Calculated properties

Compound; Space group; Method; Remark; Result
AgCuNi2O4; P-6m2; DFT-PBEsol; -; "stiffness matrix element C13 136.3 GPa; stiffness matrix element C33 442.3 GPa; stiffness matrix element C44 21.97 GPa; highest spin moment of any atom 0.705 μB; Poisson's ratio (Voigt–Reuss–Hill average) 0.395; longitudinal sound velocity vl (polycrystalline) 5.721 km s⁻¹"
La2FeNiO6; R-3; DFT-PBEsol; -; "stiffness matrix element C13 132.9 GPa; stiffness matrix element C33 300.7 GPa; stiffness matrix element C44 55.21 GPa; highest spin moment of any atom 2.036 μB; Poisson's ratio (Voigt–Reuss–Hill average) 0.400; longitudinal sound velocity vl (polycrystalline) 5.750 km s⁻¹"
CaBePH; P3m1; DFT-PBEsol; -; "stiffness matrix element C13 30.47 GPa; stiffness matrix element C33 105.8 GPa; stiffness matrix element C44 63.13 GPa; Poisson's ratio (Voigt–Reuss–Hill average) 0.173; longitudinal sound velocity vl (polycrystalline) 7.837 km s⁻¹; isotropic aggregate VS 4.929 km s⁻¹"
SrPd2Au; R-3m; DFT-PBEsol; -; "stiffness matrix element C13 11.23 GPa; stiffness matrix element C33 80.26 GPa; stiffness matrix element C44 8.59 GPa; intraband plasma frequency ωp (isotropic average) 5.485 eV; in-plane Drude plasma frequency 6.323 eV; Drude ħω_p (c-axis component) 3.208 eV"
InAl2P2As; I-4m2; SG4; -; "stiffness matrix element C13 59.80 GPa; stiffness matrix element C33 108.2 GPa; stiffness matrix element C44 49.13 GPa; Poisson's ratio (Voigt–Reuss–Hill average) 0.289; hardness (Vickers, empirical estimate) 5.661 GPa; longitudinal sound velocity vl (polycrystalline) 5.819 km s⁻¹"
TiAg2Sb; P4/mmm; DFT-HSE06; -; "stiffness matrix element C13 66.79 GPa; stiffness matrix element C33 133.3 GPa; stiffness matrix element C44 37.91 GPa; Poisson's ratio (Voigt–Reuss–Hill average) 0.325; longitudinal sound velocity vl (polycrystalline) 4.266 km s⁻¹; isotropic aggregate VS 2.173 km s⁻¹"
BeZn3O4; P-4m2; DFT-PBEsol; -; "stiffness matrix element C13 142.4 GPa; stiffness matrix element C33 227.5 GPa; stiffness matrix element C44 72.25 GPa; Poisson's ratio (Voigt–Reuss–Hill average) 0.346; longitudinal sound velocity vl (polycrystalline) 6.535 km s⁻¹; isotropic aggregate VS 3.168 km s⁻¹"
ScRhIr2; P4/mmm; DFT-PBEsol; -; "stiffness matrix element C13 199.3 GPa; stiffness matrix element C33 346.3 GPa; stiffness matrix element C44 168.0 GPa; Poisson's ratio (Voigt–Reuss–Hill average) 0.291; longitudinal sound velocity vl (polycrystalline) 5.253 km s⁻¹; isotropic aggregate VS 2.850 km s⁻¹"
HfPdGe2; P4/mmm; DFT-PBEsol; -; "stiffness matrix element C13 115.2 GPa; stiffness matrix element C33 195.1 GPa; stiffness matrix element C44 35.89 GPa; intraband plasma frequency ωp (isotropic average) 6.170 eV; in-plane Drude plasma frequency 5.629 eV; Drude ħω_p (c-axis component) 7.131 eV"
WTa2Pt; P4/mmm; DFT (LDA); -; "stiffness matrix element C13 249.7 GPa; stiffness matrix element C33 349.6 GPa; stiffness matrix element C44 114.6 GPa; Poisson's ratio (Voigt–Reuss–Hill average) 0.357; longitudinal sound velocity vl (polycrystalline) 4.553 km s⁻¹; isotropic aggregate VS 2.149 km s⁻¹"
Ba3Lu4O9; R32; DFT-PBEsol; -; "stiffness matrix element C13 59.87 GPa; stiffness matrix element C33 228.3 GPa; stiffness matrix element C44 43.84 GPa; Poisson's ratio (Voigt–Reuss–Hill average) 0.293; longitudinal sound velocity vl (polycrystalline) 4.832 km s⁻¹; isotropic aggregate VS 2.612 km s⁻¹"
BaPbCl4; P4/mmm; optB88-vdW; -; "stiffness matrix element C13 23.26 GPa; stiffness matrix element C33 61.06 GPa; stiffness matrix element C44 6.47 GPa; Poisson's ratio (Voigt–Reuss–Hill average) 0.365; longitudinal sound velocity vl (polycrystalline) 3.393 km s⁻¹; isotropic aggregate VS 1.565 km s⁻¹"
V3Mn; P4/mmm; DFT-HSE06; -; "stiffness matrix element C13 142.9 GPa; stiffness matrix element C33 355.9 GPa; stiffness matrix element C44 73.67 GPa; Poisson's ratio (Voigt–Reuss–Hill average) 0.330; longitudinal sound velocity vl (polycrystalline) 7.080 km s⁻¹; isotropic aggregate VS 3.570 km s⁻¹"
PdO2; P-3m1; rev-vdW-DF2; -; "stiffness matrix element C13 29.90 GPa; stiffness matrix element C33 43.18 GPa; stiffness matrix element C44 18.83 GPa; Poisson's ratio (Voigt–Reuss–Hill average) 0.240"
AgNbMoAl; P4mm; DFT-PBEsol; -; "stiffness matrix element C13 110.3 GPa; stiffness matrix element C33 215.8 GPa; stiffness matrix element C44 56.84 GPa; intraband plasma frequency ωp (isotropic average) 4.091 eV; in-plane Drude plasma frequency 4.558 eV; Drude ħω_p (c-axis component) 2.943 eV"
Na2CaGeCl6; R3; DFT-PBEsol; -; "stiffness matrix element C13 23.05 GPa; stiffness matrix element C33 38.44 GPa; stiffness matrix element C44 14.19 GPa; Poisson's ratio (Voigt–Reuss–Hill average) 0.334; longitudinal sound velocity vl (polycrystalline) 4.208 km s⁻¹; isotropic aggregate VS 2.101 km s⁻¹"
CsBrF2; R-3m; DFT-PBEsol; -; "stiffness matrix element C13 13.50 GPa; stiffness matrix element C33 44.49 GPa; stiffness matrix element C44 10.14 GPa; Poisson's ratio (Voigt–Reuss–Hill average) 0.311; longitudinal sound velocity vl (polycrystalline) 2.476 km s⁻¹; isotropic aggregate VS 1.298 km s⁻¹"
SrGa2P2; P6_3/mmc; DFT-r2SCAN; -; "stiffness matrix element C13 32.12 GPa; stiffness matrix element C33 136.3 GPa; stiffness matrix element C44 50.54 GPa; Poisson's ratio (Voigt–Reuss–Hill average) 0.202; longitudinal sound velocity vl (polycrystalline) 5.605 km s⁻¹; isotropic aggregate VS 3.425 km s⁻¹"
Ag2ZnI4; P-42m; DFT-PBEsol; -; "stiffness matrix element C13 17.05 GPa; stiffness matrix element C33 25.07 GPa; stiffness matrix element C44 12.02 GPa; Poisson's ratio (Voigt–Reuss–Hill average) 0.331; longitudinal sound velocity vl (polycrystalline) 2.256 km s⁻¹; isotropic aggregate VS 1.133 km s⁻¹"
HfPdIn2; P4/mmm; DFT-PBEsol; -; "stiffness matrix element C13 108.2 GPa; stiffness matrix element C33 146.1 GPa; stiffness matrix element C44 76.90 GPa; intraband plasma frequency ωp (isotropic average) 4.898 eV; in-plane Drude plasma frequency 4.734 eV; Drude ħω_p (c-axis component) 5.210 eV"
RbSnAs; R3m; DFT-PBEsol; -; "stiffness matrix element C13 12.97 GPa; stiffness matrix element C33 50.68 GPa; stiffness matrix element C44 15.57 GPa; Poisson's ratio (Voigt–Reuss–Hill average) 0.243; longitudinal sound velocity vl (polycrystalline) 3.274 km s⁻¹; isotropic aggregate VS 1.908 km s⁻¹"
Li6NI3; P-3m1; DFT-PBEsol; -; "stiffness matrix element C13 14.44 GPa; stiffness matrix element C33 54.66 GPa; stiffness matrix element C44 20.06 GPa; Poisson's ratio (Voigt–Reuss–Hill average) 0.248; longitudinal sound velocity vl (polycrystalline) 3.754 km s⁻¹; isotropic aggregate VS 2.173 km s⁻¹"
InSiP; R3m; DFT-PBEsol; -; "stiffness matrix element C13 36.70 GPa; stiffness matrix element C33 158.1 GPa; stiffness matrix element C44 32.61 GPa; Poisson's ratio (Voigt–Reuss–Hill average) 0.269; hardness (Vickers, empirical estimate) 5.948 GPa; longitudinal sound velocity vl (polycrystalline) 5.513 km s⁻¹"
L10 VPt; -; DFT-PBEsol; -; "stiffness matrix element C13 167.1 GPa; stiffness matrix element C33 459.1 GPa; stiffness matrix element C44 181.5 GPa; Poisson's ratio (Voigt–Reuss–Hill average) 0.255; longitudinal sound velocity vl (polycrystalline) 5.707 km s⁻¹; isotropic aggregate VS 3.271 km s⁻¹"
BiGaO3; R-3; rVV10; doubtful: it relaxed to a cell whose proportions differ from the given one's by over 8%; "stiffness matrix element C13 43.65 GPa; stiffness matrix element C33 35.18 GPa; stiffness matrix element C44 37.74 GPa; Poisson's ratio (Voigt–Reuss–Hill average) 0.258; longitudinal sound velocity vl (polycrystalline) 3.717 km s⁻¹; isotropic aggregate VS 2.122 km s⁻¹"
NbIrNiZn; I-4m2; DFT-PBEsol; -; "stiffness matrix element C13 198.2 GPa; stiffness matrix element C33 350.8 GPa; stiffness matrix element C44 98.86 GPa; intraband plasma frequency ωp (isotropic average) 1.745 eV; in-plane Drude plasma frequency 1.889 eV; orientation-averaged ρλ product 58.08 10⁻¹⁶ Ω m²"
RuPt2; P-3m1; DFT-PBEsol; -; "stiffness matrix element C13 200.4 GPa; stiffness matrix element C33 504.5 GPa; stiffness matrix element C44 112.0 GPa; Poisson's ratio (Voigt–Reuss–Hill average) 0.323; longitudinal sound velocity vl (polycrystalline) 4.994 km s⁻¹; isotropic aggregate VS 2.554 km s⁻¹"
MgCdZn3Te5; R3m; DFT-PBEsol; -; "stiffness matrix element C13 28.00 GPa; stiffness matrix element C33 83.42 GPa; stiffness matrix element C44 14.64 GPa; Poisson's ratio (Voigt–Reuss–Hill average) 0.322; longitudinal sound velocity vl (polycrystalline) 3.575 km s⁻¹; isotropic aggregate VS 1.830 km s⁻¹"
Ga2AlP2N; I-4m2; DFT-PBEsol; -; "stiffness matrix element C13 79.13 GPa; stiffness matrix element C33 154.3 GPa; stiffness matrix element C44 67.87 GPa; Poisson's ratio (Voigt–Reuss–Hill average) 0.274; hardness (Vickers, empirical estimate) 8.477 GPa; longitudinal sound velocity vl (polycrystalline) 6.746 km s⁻¹"
ZrIrPtZn; I-4m2; DFT-PBEsol; -; "stiffness matrix element C13 182.0 GPa; stiffness matrix element C33 305.2 GPa; stiffness matrix element C44 94.39 GPa; intraband plasma frequency ωp (isotropic average) 5.459 eV; in-plane Drude plasma frequency 3.570 eV; Drude ħω_p (c-axis component) 7.994 eV"
PtPd2In; P4/mmm; DFT-r2SCAN; -; "stiffness matrix element C13 161.2 GPa; stiffness matrix element C33 220.1 GPa; stiffness matrix element C44 80.79 GPa; Poisson's ratio (Voigt–Reuss–Hill average) 0.366; longitudinal sound velocity vl (polycrystalline) 4.322 km s⁻¹; isotropic aggregate VS 1.988 km s⁻¹"
CsGaF4; P4/mmm; DFT-PBEsol; -; "stiffness matrix element C13 25.73 GPa; stiffness matrix element C33 68.81 GPa; stiffness matrix element C44 16.69 GPa; Poisson's ratio (Voigt–Reuss–Hill average) 0.283; longitudinal sound velocity vl (polycrystalline) 4.508 km s⁻¹; isotropic aggregate VS 2.479 km s⁻¹"